crystal	system	theory	remark	adsorption energy for molecular (undissociated) adsorption, negative if favourable [eV]
amorphous HfO2 surface bearing 6.7 OH groups per nm²	tris(cyclopentadienyl)lanthanum adsorbed on a full inhibitor layer of aniline (bound by aniline + OH* → C6H6N* + H2O; 4.2 per nm²), 1.19 nm² cell	ωB97M-V//r2SCAN+rVV10	not checked against measurements; one patch of a glass that a learned potential made	-1.14
bare (0001) face of ruthenium	triisobutylaluminium adsorbed on a full inhibitor layer of aniline (bound by aniline → C6H6N* + ½ H2; 1.9 per nm²), 1.57 nm² cell	optB88-vdW//r2SCAN+rVV10	not checked against measurements	-1.99
bare TiN(100)	(ethylcyclopentadienyl)(pyrrolyl)ruthenium adsorbed on a full inhibitor layer of butanethiol (bound by BuSH → C4H9S* + ½ H2; 5.6 per nm²), less one molecule per cell,, 1.78 nm² cell	optB88-vdW//r2SCAN+rVV10	not checked against measurements; the reference layer relaxed to a lower form	-0.72
amorphous SiO2 surface bearing 4.1 OH groups per nm²	RuO4 adsorbed on a full inhibitor layer of (dimethylamino)dimethyl(octyl)silane (bound by SiMe2(nOct)(NMe2) + H* → SiC10H23* + C2H7N; 2.8 per nm²), 1.45 nm² cell	rev-vdW-DF2//r2SCAN+rVV10	not checked against measurements; one patch of a glass that a learned potential made; the slab has a lower form	-0.48
bare (110) face of tungsten	WCl5 adsorbed on a full inhibitor layer of butanethiol (bound by BuSH → C4H9S* + ½ H2; 6.1 per nm²), 1.48 nm² cell	optB88-vdW//r2SCAN+rVV10	not checked against measurements; the adsorbed precursor is ionized, so this holds only at about one per cell	-1.18